formula & space group & case & method & remark & result \\
\hline
Y$_2$Ni$_2$Al & Immm & - & r²SCAN & - & V/N 18.7 Å^3/atom \\
Zr$_5$Ga$_3$C & P6$_3$/mcm & (21$\bar{3}$0) surface plane & r²SCAN & - & surface energy σ 1.88 J m⁻² \\
CoIr$_5$ & Cmmm & - & r²SCAN & - & formation energy from the elements 0.01 eV/atom \\
CuMgVO$_4$ & Cmcm & - & an optimally tuned hybrid (PBE-based, with a spin-orbit correction) & - & calculated difference between the minimum direct gap and the fundamental gap with the optimally tuned hybrid functional 0.19 eV \\
Ba$_3$Sb$_4$ & Fdd2 & - & HSE & - & calculated VBM–CBM gap 0.82 eV \\
ordered CdSe$_{0.5}$S$_{0.5}$ & P3m1 & - & r2SCAN+rVV10 & - & modulus of rigidity (G) 15 GPa; Young's modulus E 41 GPa \\
CuZn3InS5 & P1 & - & the study of doping limits (r2SCAN, against HSE06's band edges) & - & p-type doping limit above the VBM 0.48 eV; n-type Fermi-level pinning position below the conduction band edge 0.511 eV \\
ZrNi$_2$Si$_3$ & I4/mmm & - & GGA-PBEsol & - & formation energy from the elements -0.79 eV/atom \\
Li$_{12}$PtPa$_3$Se$_{16}$ & C2 & - & r²SCAN & the magnetic order is undecided & maximum magnetic moment on an individual atom 0.24 Bohr magnetons; μ_0M_s 0.02 T; energy gain of the FM state over the most stable alternative spin configuration -6 meV per magnetic atom \\
Mg$_{28}$CdZn$_2$GeO$_{32}$ & I4/mmm & - & r2SCANh & - & calculated VBM–CBM gap 3.03 eV \\
GdI3 & C2/m & - & HSE & - & calculated direct gap E$_g$^dir 3.51 eV \\
Rb2NpO4 & I4/mmm & - & r2SCAN+U & - & calculated direct gap E$_g$^dir 2.20 eV \\